With a dielectric-dependent hybrid + SOC, we obtain for the La₀.₅Bi₀.₅Al₀.₇₅Sc₀.₂₅O₃/NaTa₀.₇₅Nb₀.₂₅O₃ heterojunction, (001) orientation, at the in-plane lattice constant of NaTa₀.₇₅Nb₀.₂₅O₃ a valence band offset ΔE_v (positive if lower in the second layer) of 0.451 eV, a theoretical E_g(first layer) of 4.163 eV and a theoretical E_g(second layer) of 4.138 eV.
With r2SCAN with HSE06 band edges, we obtain for ScPd3 on Ge(001) (remark: this method failed its lab check) an n-type Schottky barrier of 0.47 eV and a p-type Schottky barrier of 0.19 eV.
Calculations on a RuB₂ (110) (Pmmn) contact to Bi₂TeO₅ (100) (Aem2) with r2SCAN+rVV10 with HSE06 band edges (remark: this method failed a lab check: a barrier's change between two metals on one substrate) yield an n-type Schottky barrier of 0.82 eV and a p-type Schottky barrier of 2.26 eV.
Calculations on Si (110) contacted by Sc₅Si₃, with H segregation with r2SCAN with HSE06 band edges (remark: this method failed its lab check) yield an n-type Schottky barrier of 0.21 eV and a p-type Schottky barrier of 0.91 eV.
With r2SCAN+rVV10, we obtain for the Co (0001) (P6₃/mmc)/ZnGeO₃ (0001) (R-3) interface (remark: this method failed a lab check: work of separation) a work per unit area to separate the interface into two free surfaces of 1.17 J m-2.
With r2SCAN, we obtain for AlGaN₂ (000-1) contacted by Cr₃Si an interface energy per unit area of 2.32 J m-2.
With r2SCAN+rVV10, we obtain for the CoSi (100) (P2₁3)/FeGa₃ (001) (P4₂/mnm) interface a shortest interfacial contact distance of 2.28 Å and an interface dipole potential of 0.53 eV.
Calculations on the Fe (110)–polar orthorhombic hafnia-type ZrO₂ (100) interface with r2SCAN+rVV10 (remark: this method failed a lab check: a work of adhesion's change between two substrates) yield a reversible work per unit area to separate the interface into two free surfaces of 1.92 J m-2, a work of adhesion (capped at twice the metal surface energy) of 1.92 J m-2 and an equilibrium contact angle of 109 °. When Fe on ZrO2 is measured, the work of adhesion is 1.37 J/m² (liquid metal, in Ar + H2, sessile drop contact angle).
With r2SCAN+rVV10, we obtain for monolayer WSi2N4 on Mg(0001) a rigid work of separation of 0.212 J m-2, an interlayer distance of 3.858 Å, a work function Φ of the contact of 3.888 eV and a vacuum level change (sheet-covered minus bare surface) of -0.295 eV.
Calculations on the YSi₂ (10-11) (P6/mmm)/Au₂O₃ (010) (Fdd2) interface with r2SCAN+rVV10 (remark: this method failed a lab check: work of separation) yield a work per unit area to separate the interface into two free surfaces of 5.93 J m-2.
Calculations on the AlAs₀.₈₇₅Sb₀.₁₂₅/In₀.₀₆₂₅Al₀.₃₇₅Ga₀.₅₆₂₅As heterojunction, (001) orientation, at the in-plane lattice constant of InP with HSE06 + SOC yield a conduction band offset ΔE_c (positive if lower in the first layer) of -0.118 eV, a valence band offset ΔE_v (positive if lower in the second layer) of -0.209 eV, a theoretical E_g(first layer) of 1.537 eV and a theoretical E_g(second layer) of 1.210 eV.
Calculations on the Sb (0001) (R-3m)/Cu₂GeS₃ (010) (Cc) interface with r2SCAN+rVV10 (remark: this method failed a lab check: work of separation) yield a work per unit area to separate the interface into two free surfaces of 0.43 J m-2.